First-principles data

Within DFT-r2SCAN, LaYMn2Al6 intermetallic [Fm-3m] is found to have a mass per unit volume of 4.371 g/cc, a ⟨dNN⟩ of 2.470 Å, an a-axis length of 9.122 Å, an average distance between La and its 12 nearest neighbours of 3.225 Å and an average distance between Y and its 12 nearest neighbours of 3.225 Å.

Within DFT-r2SCAN, a neutral Ni vacancy (next to 4 Se and 2 Te) in a sheet of Ni2TeSe3 (36-atom cell) is found to have a N(E) within ~0.4 eV of EF of 0.443 states/eV per atom.

Within DFT-PBEsol, CsClF6 [R-3] (remark: doubtful) is found to have a directional harmonic mean hole mass ⟨1/mh*⟩⁻¹ of 4.039 m_0.

Sc9ZrIn2 intermetallic [P4/mmm] was studied in HISS, where its N(E) within ~0.4 eV of EF equals 0.920 states/eV per atom.

Within DFT-PBEsol, Ba4AsBr5 [Immm] is found to have a Hill shear modulus of 11.40 GPa, a Hill Young's modulus EH of 29.27 GPa, a νH of 0.284, a polycrystalline longitudinal sound velocity of 2.939 km/s and an aggregate shear-wave velocity VS of 1.613 km/s.

nickel aluminum sulfide (NiAlS2) [I-42d] was studied in DFT-HSE06, where its maximum spin magnetic moment on a single atom equals 0.933 μB.

The (001) surface of Ti2TaNb3 [P-1] (13.8 Å film) was studied in DFT-r2SCAN, where its ⟨dNN⟩ equals 2.747 Å, its vertical distance between the film's topmost and bottommost nuclei equals 11.51 Å and its minimum interatomic distance equals 2.712 Å.

Within DFT-PBEsol, a substitutional Pt impurity at the Ir site (Pt(Ir)) in A15 IrV3 [Pm-3n] (12.5% Pt-doped) is found to have a N(E) within ~0.4 eV of EF of 0.861 states/eV per atom.

Within DFT-r2SCAN, the (100) surface of BaZn3Ga [I4mm] (4.5 Å film) is found to have an E_vac − EF of 2.87 eV.

CdCuBi4S8 [C2/m] was studied in DFT-PBEsol, where its E_f equals -0.37 eV/atom.

AuCs5O2Se [P4/mmm] was studied in DFT-r2SCAN, where its a-axis length equals 5.899 Å and its c equals 9.702 Å.

A (010) slab of scandium hafnium carbide (ScHf5C6) [C2/m] (4.9 Å thick layer) was studied in DFT-r2SCAN, where its computed band-gap energy equals 0.00 eV.

zirconium molybdenum nitride (ZrMoN2) [P31m] was studied in DFT-PBEsol, where its cell volume per atom equals 11.5 Å³/atom.

Within r²SCAN+D3(BJ)-ATM, copper tantalum oxide (CuTa2O6) [P-1] (remark: not the ground state) is found to have an E_f of -2.52 eV/atom.

A neutral Pt antisite on the Si site (PtSi) (4-fold site) in strontium platinum silicide (Sr2Pt4Si3) [C2] (36-atom simulation cell, with respect to the elemental phases) was studied in SCAN+rVV10 (remark: doubtful: it includes the strain energy of another functional's geometry), where its formation energy E_f equals 0.86 eV.

MnAl5 intermetallic [P-62m] was studied in DFT-HSE06 (remark: doubtful: it includes the strain energy of another functional's geometry), where its E_f equals 0.20 eV/atom.

A neutral Pt-on-Co antisite (next to 6 Co, 4 Cu and 2 Pt) in Co3PtCu4 [P2/m] (32-atom cell) was studied in DFT-r2SCAN, where its N(E) within ~0.4 eV of EF equals 0.641 states/eV per atom, its spin polarization P close to the Fermi level equals -55.32 %, its total magnetization of the cell equals 22.19 μB and its maximum spin magnetic moment on a single atom equals 2.038 μB.

Within DFT-HSE06, a (11-20) slab of Cr2Ti2C3N [R-3m] (5.9 Å thick layer) is found to have an E_vac − EF of 4.00 eV.

A (11-20) slab of magnesium hafnium arsenide (MgHfAs2) [R3m] (7.6 Å thick layer) was studied in BEEF-vdW, where its electron affinity equals 4.36 eV.

Ag2In intermetallic [Cmcm] was studied in DFT-r2SCAN, where its cell volume per atom equals 18.9 Å³/atom.

A neutral C vacancy (next to 3 Ta and 2 W) in Ta3W5C3N5 [Pm] (32-atom cell) was studied in TM, where its N(E) within ~0.4 eV of EF equals 0.397 states/eV per atom.

chromium cobalt germanide (Cr2CoGe) [F-43m] was studied in MACE-MPA-0 (machine-learned potential), where its Hill shear modulus equals 65.49 GPa, its Hill Young's modulus EH equals 176.0 GPa, its elastic stiffness coefficient c11 equals 236.9 GPa, its elastic stiffness coefficient c12 equals 162.5 GPa, its elastic stiffness coefficient c44 equals 95.65 GPa and its νH equals 0.343.

Within DFT-HSE06, a substitutional Zn impurity at the Cu site (ZnCu) (next to 8 Cu) in β1-AlCu3 [Fm-3m] (sublattice concentration 1/24) (remark: doubtful: the k-mesh, or the interpolation on it, may be too coarse) is found to have a N(E) within ~0.4 eV of EF of 0.230 states/eV per atom.

Within DFT-HSE06, a (110) slab of MgCaSrAsSb [Cmc2_1] (8.7 Å thick layer) is found to have an electron affinity of 2.12 eV.

A (110) slab of Hf3Au5 intermetallic [P4/mmm] (9.9 Å thick layer) was studied in r²SCAN+rVV10, where its N(E) within ~0.2 eV of EF equals 0.426 states/eV per atom.

Within TPSS, Ge3C5 [Cm] is found to have an E_f of 0.71 eV/atom.

PdAuIn2 intermetallic [P4/mmm] was studied in DFT-PBEsol (remark: without LO-TO splitting), where its highest Γ-point phonon frequency equals 153 cm⁻¹.

A substitutional P impurity at the Ga site (PGa) in 3R-GaCuO2 (25% P-doped) was studied in DFT-r2SCAN, where its median of the optical transition energies equals 5.479 eV.

tin bismuth lead oxide (SnBi2PbO6) [R3] was studied in rMS-RPBEl (remark: doubtful: it includes the strain energy of another functional's geometry), where its E_f equals -1.06 eV/atom.

The (101) surface of Lu2MoO6 [I-42m] (15.4 Å film) was studied in DFT-HSE06, where its ⟨dNN⟩ equals 1.936 Å, its vertical distance between the film's topmost and bottommost nuclei equals 14.32 Å and its minimum interatomic distance equals 1.682 Å.

Within DFT-HSE06, CuInGa3 intermetallic [P2_1/m] is found to have a N(E) within ~0.2 eV of EF of 0.284 states/eV per atom.

Within DFT-r2SCAN, a neutral native I interstitial (I(i)) in rubidium cobalt iodide (Rb2CoI4) [P2_1/m] (periodic cell with 28 atoms) is found to have a displacement d_max of the most displaced host atom of 0.949 Å.